Calculated properties

crystal & symmetry & theory & remark & second-order non-linear optical coefficient d33 [pm/V] & second-order non-linear optical coefficient d31 [pm/V] & second-order non-linear optical coefficient d22 [pm/V] \\
\hline
SrAlGeH & P3m1 & r²SCAN & signs depend on the cell's orientation & 187 & 33.4 & 18.8 \\